We ran PET-OMAD-S (machine-learned potential) on Ti₈Mo₂NiPt (space group I4/mmm) and found that its min. optical phonon freq. at Γ (imag. as negative) is 32.86 cm-1.
When CdZn₄S₃Te₂ (space group R3m) is calculated with WC, the cell volume per atom is 24 Å³ per atom.
We ran PBEsol on MgTa₂O₆ (space group C2/m) (remark: doubtful) and found that its hole effective mass (harmonic mean over directions) is 2.886 m_0.
We ran M08-SO on W₄S₃Se₅ (space group P3m1) ((0001) in-plane biaxial strain of +2.4%, no out-of-plane cell relaxation) and found that its calculated band-gap energy is 2.7 eV.
We ran TPSS on Ag6SbAsO8 (space group P23) and found that its average DOS within approximately ±0.4 eV of the Fermi level is 0.380 states/eV per atom.
We ran PET-MAD-S 1.6 (machine-learned potential) on InAl₄PSb₄ (space group I4̄) and found that its elastic constant C44 is 38.06 GPa, its Voigt-Reuss-Hill Poisson ratio ν_VRH is 0.271, its Vickers hardness HV from an empirical formula is 4.409 GPa, its aggregate compressional wave velocity VP is 4.622 km/s, its shear sound speed (polycrystalline) is 2.591 km/s and its Debye temperature from elastic wave velocities is 281.8 K.
When BaCu₂Sn₂ (space group C2/m) is calculated with HSE06, the min. optical phonon freq. at Γ (imag. as negative) is 73.50 cm-1.
We ran r²SCAN+D3(BJ)-ATM on Zn₈SeTe₇ (space group P4̄m2) and found that its hole effective mass (harmonic mean over directions) is 0.234 m_0.
When Gd₃CsNa₂S₆ (space group C2/m) is calculated with PBEsol, the min. optical phonon freq. at Γ (imag. as negative) is 63.99 cm-1.
When Pt₃In₄ (space group Cmmm) is calculated with PBEsol, the average DOS within approximately ±0.2 eV of the Fermi level is 0.257 states/eV per atom, the VRH shear modulus G is 44.10 GPa, the Young's modulus E in the Hill approximation is 119.3 GPa, the Voigt-Reuss-Hill Poisson ratio ν_VRH is 0.352, the aggregate compressional wave velocity VP is 3.861 km/s and the shear sound speed (polycrystalline) is 1.844 km/s.
When NbVB₈ (space group C2/m) (under an applied pressure of 12 GPa) is calculated with r²SCAN, the cell volume per atom is 8 Å³ per atom.
We ran HSE06 on CaInGa₂ (space group Cmcm) and found that its average DOS within approximately ±0.2 eV of the Fermi level is 0.304 states/eV per atom.
We ran vdW-DF2 on SrSnSO₆ (space group P312) and found that its formation energy is -1.7 eV/atom.
We ran SCAN0 on Pb2Ti3O8 (space group C2/m) (+1.5% biaxial strain in the (010) plane) and found that its calculated band-gap energy is 4.0 eV.
We ran HSE06 on InGa₂AlSbAs₃ (space group Amm2) and found that its calculated band-gap energy is 0.3 eV.
We ran r²SCAN on Pd₂AlGa (space group P4/mmm) and found that its cell volume per atom is 14 Å³ per atom.
We ran rVV10 on SnBi₄Se₇ (space group P3̄m1) (remark: without LO-TO splitting) and found that its highest Γ-point phonon frequency is 168 cm-1.
When InGa₂P₃ (space group I4̄m2) is calculated with HSE06, the cell volume per atom is 22 Å³ per atom.
We ran r²SCAN+D3(BJ) on HfTiSe₄ (space group P2/m) (under an applied pressure of 4 GPa) and found that its a is 5.790 Å, its b is 3.587 Å, its c-axis length is 6.214 Å, its volumetric mass density is 6.978 g/cm³, its ⟨dNN⟩ is 2.558 Å and its d_min(Hf–first shell) is 2.617 Å.
We ran PBEsol on TaW₄ (space group R3̄m) (ε_biax = -1% in the (112̄0) plane) and found that its average DOS within approximately ±0.2 eV of the Fermi level is 0.386 states/eV per atom, its strain energy Es is 4.747 meV atom⁻¹ and its average in-plane stress (σxx + σyy)/2 (tensile > 0) is -5.060 GPa.
When Nb2PdNiZn2In2 (space group P-4m2) is calculated with PBEsol, the min. optical phonon freq. at Γ (imag. as negative) is 64.20 cm-1.
We ran PBEsol on Hg2MgSe2Te (space group I-4m2) and found that its highest Γ-point phonon frequency of the simulation cell is 272.1 cm-1.
We ran rev-vdW-DF2 on Ga4AlP2Sb3 (space group Cm) (remark: doubtful: it includes the strain energy of another functional's geometry) and found that its formation energy is -0.2 eV/atom.
When Ti₃GeTe₈ (space group P2) is calculated with PBEsol, the shear sound speed (polycrystalline) is 1.851 km/s and the Debye temperature from elastic wave velocities is 206.6 K.
When NaBaTa2O6 (space group P4/mmm) is calculated with WC, the average DOS within approximately ±0.2 eV of the Fermi level is 0.168 states/eV per atom.
When BVO₄ (space group I4₁/amd) (fixed BTaO₄ cell) is calculated with DD-RSH-CAM, the calculated band-gap energy is 2.4 eV.
We ran r²SCAN on Sr₂PdZn (space group R3m) and found that its average DOS within approximately ±0.2 eV of the Fermi level is 0.574 states/eV per atom, its direction-averaged ωp is 4.066 eV, its unscreened plasma energy in the basal plane is 4.136 eV, its Drude plasma energy ħω_p along the c axis is 3.921 eV, its ρ × λ (directional average) is 19.25 10⁻¹⁶ Ω m² and its bulk resistivity × MFP, basal plane is 18.66 10⁻¹⁶ Ω m².
When cubic CaF₂ (sheared by +2.25% between the [001] and [110] axes) is calculated with vdW-DF, the calculated band-gap energy is 7.1 eV. In the lab, unstrained CaF2 (fluorite, Fm-3m) shows a band gap of 12.2 eV (low temperature).
When CdO (space group Fm-3m) (-1.5% biaxial strain in the (110) plane) is calculated with HSE06, the min. optical phonon freq. at Γ (imag. as negative) is 240.8 cm-1.
When MgCd₄Te₂Se₃ (space group P1) is calculated with AM05, the effective mass of electrons is 0.09 m_0.
We ran HSE06 on SrPbP (space group P4/nmm) and found that its average DOS within approximately ±0.2 eV of the Fermi level is 0.228 states/eV per atom.
We ran PET-OMAD-S+D3(BJ) (machine-learned potential) on Sc₂In₂YN₅ (space group R3m) (remark: without LO-TO splitting) and found that its highest Γ-point phonon frequency is 633 cm-1.